Calculated properties

| formula | space group | case | method | remark | result |
|---|---|---|---|---|---|
| Ba2AgO2F | R-3m | - | HSE06 | - | electronic permittivity 3.22; refractive index 1.80; birefringence 0.066; reflectance below the gap 0.081; electronic polarisability 13.8 Å³ per formula unit |
| AgZr2(PO4)3 | R-3c | - | r²SCAN | - | rms displacement at 298 K (Ag, c) 0.092 Å; rms displacement at 298 K (Ag, perpendicular to c) 0.453 Å; rms displacement at 298 K (Zr, c) 0.067 Å; rms displacement at 298 K (Zr, perpendicular to c) 0.075 Å; rms displacement at 298 K (P, c) 0.083 Å; rms displacement at 298 K (P, perpendicular to c) 0.074 Å |
| tantalum nitride TaN | I41md | - | HSE06 + SOC | - | undoped Seebeck coefficient with scattering by density of states (600 K) 613 μV/K; undoped Seebeck coefficient with scattering by density of states (900 K) 418 μV/K |
| NdZnAsO | P4/nmm | - | HSE06 | - | undoped Seebeck coefficient (a, 900 K) -163 μV/K; undoped Seebeck coefficient (c, 900 K) -440 μV/K |
| Ni(H2PO4)2·2H2O | P21/c | - | r2SCAN+U+rVV10 | - | rms displacement at 298 K (Ni, a) 0.088 Å; rms displacement at 298 K (Ni, b) 0.081 Å; rms displacement at 298 K (Ni, c) 0.082 Å; rms displacement at 298 K (H, a) 0.159 Å; rms displacement at 298 K (H, b) 0.160 Å; rms displacement at 298 K (H, c) 0.150 Å |
| silver magnesium tin telluride Ag2MgSnTe4 | I-4 | - | r2SCAN+rVV10 | - | mean phonon frequency (Ag) 77 cm-1; mean phonon frequency (Mg) 229 cm-1; mean phonon frequency (Sn) 129 cm-1; mean phonon frequency (Te) 103 cm-1 |
| magnesium zinc sulfide MgZnS2 | P3m1 | T/K = 300 | r²SCAN | - | lattice thermal conductivity within one 100 nm grain (a) 9.3 W/(m K); lattice thermal conductivity within one 100 nm grain (b) 9.3 W/(m K); lattice thermal conductivity within one 100 nm grain (c) 6.2 W/(m K) |
| silver cadmium gallium telluride AgCdGaTe3 | Cm | - | r2SCAN + SOC | The undoped crystal's own electrons and holes change the coefficient by 10 μV/K or more up to 10¹⁹ per cm³ at 600 K and up to 10¹⁹ at 900 K, and the second set's often at heavier doping and lower temperature too. Those values, of which some even have their sign reversed, hang on the gap, and on giving electrons and holes the same relaxation time. r2SCAN usually makes a gap too narrow. HSE06 gives these bands a gap of 0.61 eV | undoped Seebeck coefficient (third, 300 K) -426 μV/K; undoped Seebeck coefficient (third, 600 K) -279 μV/K; undoped Seebeck coefficient (third, 900 K) -245 μV/K |